Computed values

* the aqueous reaction H2O + Si(OH)3(Si(GeH3)(SiH3)2) → Si(OH)4 + SiH(GeH3)(SiH3)2, undissociated molecules at 1 mol/L in pure water, no explicit solvent: PBE0-D3(BJ)/SMD//B3LYP-D4 (remark: checked against only a few measurements) free energy of reaction ΔGr (T = 25 °C) -95.5 kJ mol⁻¹
* Rh(acac)(cod) adsorbed on Rh(211), acac: acetylacetonate, cod: 1,5-cyclooctadiene: rev-vdW-DF2 ΔE_ZPE,ads -0.16 eV, Bader charge on the adsorbate (net) -0.49 e, work function shift on adsorption at 1 adsorbate per 1.78 nm² -0.89 eV
* amorphous mixed oxide of indium, gallium and zinc in the atomic proportions 1:3:6, O atom (bonded to 1 Ga and 3 Zn at 1.86 to 2.04 Å), non-defective cell, melt-quench realization 5: HSE06 on r²SCAN geometries (remark: such values missed their lab check; a learned potential made the glass) ¹⁷O C_Q -1.27 MHz
* InGaZnO₄, O PKA, layered, Ga/Zn-ordered structure, axes b < a < c, bonded to 3 In and 1 Zn, 182-atom cell at 0 K, kicked about 3° off [001], 60° from pointing at a bonded neighbour, on a line that passes 1.7 Å from the Zn atom 4.1 Å ahead, one trajectory after a recoil of 14.3 eV: r²SCAN molecular dynamics (remark: may be off, as a trajectory didn't conserve energy well) displacement of the primary knock-on atom from its lattice site at 314.17 fs 3.34 Å, displacement of the primary knock-on atom from its lattice site at 467.92 fs 3.68 Å
* monoclinic ZrO₂ (#14), C_O–Sr_Zr center, most stable geometry for each charge state: HSE06 hybrid DFT (remark: the supercell may bias an open shell's anisotropy; not checked against measurements) linear strain dependence of the formation energy under in-plane biaxial tension on (001), defect charge -1, Fermi level pinned at the valence band edge -401 meV/%, ∂E_form/∂ε for [100] uniaxial loading with free lateral relaxation, tensile strain positive, charge -1, Fermi energy at the VBM -185 meV/%
* dehydroxylated α-quartz SiO₂(0001) with siloxane bridges, etch step (*O)2SiF2 + HF(g) + H2O(g) → (*O)SiF3 + *OH + H2O(g) (HF breaking the Si-O back bond, with H2O as the proton's relay; once the site has reacted with 2 HF), 1.44 nm² surface cell: HSE06-D3(BJ)//r²SCAN+rVV10 (remark: r2SCAN+rVV10 missed its lab check on barriers) E(TS) − E(adsorbed reactants) 0.40 eV, transition-state energy minus the sum of the isolated reactant energies -0.39 eV, energy barrier for the back reaction from the adsorbed product complex 0.45 eV
* the reaction Ni(tmeda)Cl2* → Ni(tmeda)Cl* + Cl* on Ni/Si-terminated NiSi(111) precovered with 3.9 I per nm², 1.54 nm² cell, tmeda: tetramethylethylenediamine: rev-vdW-DF2 (remark: this method missed its lab check on clean surfaces' barriers; it binds differently on the clean surface) transition-state destabilisation relative to the clean surface, both energies referenced to the gas (positive = less stable) 0.90 eV
* Ti(NMe2)4 adsorbed on bare bixbyite In2O3(111), 0.56 intact molecules per nm²: rev-vdW-DF2//r²SCAN+rVV10 (remark: not checked against measurements) E_ads (negative for stable adsorption) -2.15 eV
* wurtzite GaN, Asᵢ, q = +3: HSE06 hybrid DFT distance between As and its nearest N neighbour 1.80 Å, bond-stretching force constant k between As and its nearest N neighbor 18.8 eV/Å², 2nd shortest As-N interatomic distance around As 1.97 Å, As–N stretching force constant for the 2nd nearest N atom 5.7 eV/Å², As–N distance (3rd nearest N atom) 2.06 Å, k_stretch(As–N) for the 3rd nearest N 2.1 eV/Å²
* zinc-blende ZnSe (F-43m), Pb on Zn's site: G0W0@r²SCAN + r²SCAN relaxation energies (remark: spin-orbit coupling matters here, and is left out; the host's gap may be too narrow; not converged with the cell's size; not checked against measurements) (2+/+) defect level above the top of the valence band 0.55 eV, (+/0) defect level above the top of the valence band 1.12 eV
* product complex of the gas-phase ligand exchange Ni(CH2CHCH2)Cp + SiH(CH3)3 → NiHCp + Si(CH2CHCH2)(CH3)3, singlet spin state: ωB97X-D3(BJ) Si–C distance (bond formed in the reaction) 1.89 Å, Mayer bond order (MBO) of the Si–C bond created during the reaction 1.03
* reaction in which H₂O₂ in water oxidizes the silicon–germanium bond of the SiGe model cluster Si(GeH₃)(OH)₂-GeH₃, reactants plus 6 explicit H2O, etchant conc. 1 M, multistep oxidative route: r²SCAN-D4/SMD//B3LYP-D4 (remark: this method missed its lab check; the change with temperature is unreliable; ωB97M-V's barriers for Ge and SiGe are far above those from measured etch rates) log10 k (Eyring, per bond, k in s⁻¹, 80 °C, 1 M etchant) 3.0
* amorphous SiO₂ network averaging 1/6 OH group per Si atom (model stoichiometry Si₃₆O₇₅H₆), reaction Si-OH + HBr → Si-Br + H2O of one molecule with one Si-OH bond, at one 1.62 Å bond picked for a low transition state, with the attacked Si bonded to 4 O, and the leaving O to 1 H and 1 Si at an angle of 124° to the bond, at the transition state: r²SCAN+rVV10 (remark: the glass is a bond-switching model) wavenumber of the imaginary mode with the remaining glass immobilised 36 cm⁻¹, separation between the Si under attack and the departing O 1.78 Å, Si–Br_mol distance at the attacked Si 2.75 Å, separation between the incoming molecule's Br and the transferred H 2.11 Å, internuclear distance r from the migrating H to the leaving-group O 1.00 Å
* protolytic elimination of C₂H₆ from Ga(C₂H₅)₃ + CH₃CH₂OH to form Ga(CH₃CH₂O)(C₂H₅)₂ in the gas phase: CCSD(T)//ωB97X-D3(BJ) H(products) − H(reactants) at 298 K -94.5 kJ mol⁻¹
* thermal ABC-type ALD of HfN (A = HfCl₄, B = NH₃, C = H₂) on Hf/N-terminated HfN(100), doses: 10 Pa for 2 s then 100 Pa for 10 s then 100 Pa for 10 s, with 5 s purges: a mean-field microkinetic model on rev-vdW-DF2 (worse than guessing on published processes) (remark: this model missed its lab check; the model lacks some of a nitride's states, so a lack of growth may be false; no growth of HfN; that may be false, as this functional puts deposition too far uphill) net number of Hf atoms deposited per unit area per cycle at 400 °C 0.0076 atoms/nm², net number of N atoms deposited per unit area per cycle at 400 °C 0.0098 atoms/nm²
* gaseous MgCl(NCO), name: chloro(isocyanato)magnesium: binary-encounter-Bethe (BEB) theory on G0W0 levels//ωB97X-D3(BJ) (remark: not checked against measurements) electron-impact ionization rate constant (Maxwellian EEDF, Te = 2 eV) 2e-16 m³/s, electron-impact ionization rate constant (Maxwellian EEDF, Te = 3 eV) 1.9e-15 m³/s, electron-impact ionization rate constant (Maxwellian EEDF, Te = 5 eV) 1.3e-14 m³/s, electron-impact ionization rate constant (Maxwellian EEDF, Te = 10 eV) 7.2e-14 m³/s